First-principles data

| Formula | Symmetry | Case | Theory | Remark | Result |
|---|---|---|---|---|---|
| Mn2GeI6 | - | neutral vacant manganese site (Va_Mn) in a sheet, supercell of 36 atoms | r2SCAN | not the ground state | M_tot per cell 33 μB; maximum atom-resolved spin moment 4.622 μB |
| cubic magnesium peroxide (MgO2) | Pa-3, No. 205 | substitutional manganese impurity at the magnesium site (Mn_Mg), 1 out of 16 | PBEsol+U | - | M_tot per cell 5.001 μB; maximum atom-resolved spin moment 4.633 μB |
| CuSiO3 | P21/m | Re substituting for Cu, 1 in 6 | LDA | not the ground state; doubtful: the moment doesn't fit the electron count, so bands are partly filled on this k-mesh | M_tot per cell 4.332 μB; maximum atom-resolved spin moment 2.917 μB |
| 15R-SiC | R3m | Ir substituting for Si (site 2 of 5), 1 in 20 | PBEsol | doubtful | M_tot per cell 0.219 μB; maximum atom-resolved spin moment 0.060 μB |
| CsScS2 | R-3m | Ti substituting for Sc, 1 in 7 | r2SCAN+rVV10 | - | M_tot per cell 1 μB; maximum atom-resolved spin moment 0.823 μB |
| Mg5CuO6 | C2/m | Fe substituting for Cu, 1 in 4 | r2SCAN+rVV10 | - | M_tot per cell 7 μB; maximum atom-resolved spin moment 3.924 μB |
| monoclinic Zr3Mg2O8 | C2/m, No. 12 | substitutional vanadium impurity at the zirconium site (site 2 of 2), 1 out of 6 | vdW-DF2 | - | M_tot per cell 1 μB; maximum atom-resolved spin moment 0.887 μB |
| ε-molybdenum trioxide | - | substitutional cadmium impurity at the molybdenum site (Cd_Mo), 1 out of 8 | r2SCAN+rVV10 | - | M_tot per cell 4 μB; maximum atom-resolved spin moment 1.588 μB |
| chalcopyrite cadmium silicon arsenide | I-42d, No. 122 | substitutional germanium impurity at the arsenic site (Ge_As), 1 out of 16 | r2SCAN+D3(BJ) | - | M_tot per cell 0.994 μB; maximum atom-resolved spin moment 0.203 μB |
| orthorhombic ZnNiGeO4 | Cmcm, No. 63 | substitutional fluorine impurity at the oxygen site (F_O) (3-fold site), with 12.5% fluorine | LDA+U | not the ground state; doubtful: the moment doesn't fit the electron count, so bands are partly filled on this k-mesh | M_tot per cell 3.302 μB; maximum atom-resolved spin moment 1.736 μB |
| cadmium germanium phosphide chalcopyrite | - | substitutional iron impurity at the cadmium site (Fe_Cd), 1 out of 8 | TM | - | M_tot per cell 4.001 μB; maximum atom-resolved spin moment 3.189 μB |
| chalcopyrite CuAlS2 | I-42d | Hg substituting for Cu, 10% Hg | PBEsol | - | M_tot per cell 0.926 μB; maximum atom-resolved spin moment 0.222 μB |
| monoclinic AlInCu2O4 | C2/m, No. 12 | neutral vacant indium site (Va_In), supercell of 32 atoms | PBEsol | - | M_tot per cell 3 μB; maximum atom-resolved spin moment 0.280 μB |
| Rh7Co | Fm-3m | Ag substituting for Rh (next to 12 Rh), 1 in 28 | r2SCAN | not the ground state; doubtful | M_tot per cell 16.75 μB |
| monoclinic In3Cu4ScO8 | P2/m, No. 10 | neutral vacant copper site (Va_Cu) (site 2 of 2), supercell of 32 atoms | r2SCAN | doubtful | M_tot per cell 0.061 μB; maximum atom-resolved spin moment 0.146 μB |
| PoI4 | P-1 | Se substituting for I (2-fold site), 1 in 24 | rVV10 | - | M_tot per cell 1 μB; maximum atom-resolved spin moment 0.385 μB |
| rhombohedral cadmium cyanamide (CdCN2) | R-3m, No. 166 | substitutional iron impurity at the cadmium site (Fe_Cd), 1 out of 13 | GAM | - | M_tot per cell 4 μB; maximum atom-resolved spin moment 3.572 μB |
| orthorhombic ZnGdCsTe3 | Cmcm, No. 63 | substitutional phosphorus impurity at the tellurium site (P_Te) (4-fold site), 1 out of 18 | EV93 | - | M_tot per cell 41 μB; maximum atom-resolved spin moment 6.748 μB |
| monoclinic CoCa5O6 | C2/m, No. 12 | substitutional nitrogen impurity at the oxygen site (N_O) (site 2 of 2), 1 out of 18 | PBEsol | - | M_tot per cell 10 μB; maximum atom-resolved spin moment 2.554 μB |
| trigonal CuMgNaF6 | P312, No. 149 | neutral hydrogen interstitial (H_i), supercell of 27 atoms | MVS | - | M_tot per cell 5 μB; maximum atom-resolved spin moment 1.164 μB |
| ilmenite-type MgGeO3 | R-3 | Ru substituting for Ge, 12.5% Ru | rSCAN | - | M_tot per cell 2 μB; maximum atom-resolved spin moment 1.554 μB |
| LaGe2NbO8 | I-4 | neutral Nb vacancy, 60-atom cell | PBEsol | - | M_tot per cell 3 μB; maximum atom-resolved spin moment 0.389 μB |
| orthorhombic ZnBeS2 | Pna2_1, No. 33 | neutral vacant zinc site (Va_Zn), supercell of 32 atoms | r2SCAN | doubtful: the moment doesn't fit the electron count, so bands are partly filled on this k-mesh | M_tot per cell 1.889 μB; maximum atom-resolved spin moment 0.224 μB |
| monoclinic H4CoO2Br2 | C2/m, No. 12 | neutral krypton interstitial (Kr_i), supercell of 27 atoms | SCAN+rVV10 | - | M_tot per cell 9 μB; maximum atom-resolved spin moment 2.630 μB |